At the r2SCAN level, monoclinic Ag$_{8}$PdGe$_{7}$Si$_{8}$P$_{24}$ (Cm) shows a density ρ of 4.23 g/cm³, an energy relative to competing phases of 49 meV per atom, an atomisation energy per atom of 3.68 eV/atom and a DOS at E$_{F}$ of 0.15 per eV per atom. According to r²SCAN, from the Fermi surface, Co2ZnSi (Fm-3m) has a ⟨ω$_{p}$⟩ of 4.77 eV. At the r2SCAN level, orthorhombic Zn$_{3}$Sc$_{2}$Si (Pmc2$_{1}$) shows a net spin moment of 0.00 μB/atom. According to r2SCAN, a single calcium impurity atom in monoclinic ordered TiGe$_{0.25}$Si$_{0.75}$ (P2$_{1}$/m) has a ΔH$_{sol}$(Ca) of 0.80 eV, a solution enthalpy ΔH$_{sol}$ of Ca at the solid solubility limit of 2.48 eV and a Ca impurity relaxation volume Ω$_{rel}$ of 12.4 Å3. At the r2SCAN level, the (100) facet of triclinic V$_{2}$AgO$_{6}$ (P$\bar{1}$) shows an electron work function of 6.64 eV. According to a search for hops corrected in HSE06 (with a learned potential, which alone relaxed some or all structures), tetragonal K$_{2}$TeO$_{4}$ (I4/mmm) (ion: O, by: vacancy, directions: 1) (remark: here with no correction for the supercell's size) has a HSE06 hybrid-functional diffusion barrier of oxygen vacancies along the easiest route of 0.15 eV. At the r²SCANh level, double perovskite TiMgLa$_{2}$O$_{6}$ shows an E$_{form}$ of -3.60 eV/atom. According to r2SCAN, the (100) surface of ZnTiN2 (Pna21) (atoms: as cut) has a semilocal ionization energy of 4.79 eV and an EA (semi-local DFT) of 2.11 eV.